Crystal & Space group & Method & Highest phonon frequency at q = 0 for the cell used in the calculation [cm⁻¹] \\
\hline
BiLuSrBaO$_6$ & F$\bar{4}$3m & r²SCAN+D3(BJ) & 744.1 \\